{"formula": "full-Heusler Fe₂TiGe", "case": "temperature: 300", "xc": "r2SCAN+rVV10", "κph ∥ c (300 K, BTE, r2SCAN) [W/m·K]": 46.36, "ΔκL/κL from natural to isotopically pure composition (r2SCAN+vdW, 300 K) [%]": 28.1}
{"formula": "SrOs₃RhB₄", "sg": "I4̄, #82", "xc": "DFT (r2SCAN)", "mass density [g/cm3]": 12.28, "energy above the lowest-energy combination of other phases [meV per atom]": 174, "E_coh [eV/atom]": 6.44, "DOS at the Fermi level [per eV per atom]": 0.62}
{"formula": "Na3Ag2AuS3", "sg": "Pnma", "xc": "r2SCANh", "ε∞": 4.53, "lowest zone-center optical phonon frequency [cm-1]": 23, "maximum zone-center phonon frequency with LO-TO splitting [cm-1]": 351}
{"formula": "La₂AsBr₂", "sg": "R3̄m, #166", "xc": "Meep, on r2SCAN", "193 nm extinction ratio as a wire-grid polarizer [dB]": 31.8, "wire-grid polarizer transmittance at 193 nm [%]": 27}